First-principles data

Ba2PdGe3 [Fmmm] by DFT-PBEsol => mean atomic volume 26.3 Å³/atom